Simulation summary

[HSE06+SOC] Ga0.1875In0.8125P/Al0.4375Ga0.5625As0.4375P0.5625 heterostructure, strained to GaAs (001): electron barrier from the first layer into the second = 0.216 eV, hole barrier from the first layer into the second = 0.060 eV, calculated first layer's gap = 1.564 eV, calculated second layer's gap = 1.841 eV
[r²SCAN+rVV10] Co2B(101) deposited on AlGaN2(010) [wurtzite (10-10)]: shortest distance across = 1.54 Å, interface dipole = 0.32 eV
[r²SCAN+rVV10] AlB2(0001) deposited on YF3(010) (remark: this method failed a lab check: work of separation): work of separation = 0.28 J/m²
[r²SCAN] film of ZrMo2 on diamond(111): interface energy = 2.79 J/m²
[r²SCAN] film of RhSn2 on Ge(100): interface energy = 0.78 J/m²
[HSE06+SOC] Mg0.9375Hg0.0625Te/Al0.1875In0.8125Sb heterostructure, strained to CdS0.1875Te0.8125 (110): hole barrier from the first layer into the second = -1.350 eV, calculated first layer's gap = 2.752 eV, calculated second layer's gap = 0.454 eV
[HSE] tin substituted for aluminum or gallium at the interface between AlAs and the GaAs(001) substrate, 1.56×10¹⁴ cm⁻²: energy relative to the main interface site (in place of Ga, in the interior of GaAs) = 0.05 eV, energy relative to the main interface site (in place of Ga, in the second atomic layer of GaAs) = 0.05 eV, energy relative to the main interface site (in place of Al, in the first atomic layer of AlAs) = 0.00 eV, energy relative to the main interface site (in place of Al, in the interior of AlAs) = -0.03 eV
[r²SCAN+rVV10] Nb3Te4(11-20) deposited on Sc2O2S(0001): shortest distance across = 1.98 Å, interface dipole = 0.78 eV
[r²SCAN+rVV10] Pt2Si(112) deposited on ZrN(100): work of separation = 2.37 J/m², shortest distance across = 2.78 Å, contact potential = 3.21 eV
[r²SCAN+rVV10] Ga(010) on Li2SiO3(100) (lithium metasilicate structure): spacing = 2.78 Å
[r²SCAN with HSE06 band edges] film of Hf5Sn3 on 4H-SiC(000-1) (remark: this method failed its lab check): electron barrier = 1.37 eV, hole barrier = 1.76 eV
[r²SCAN+rVV10] Sn(100)/rutile-structured SnO2(100) interface: spacing = 2.17 Å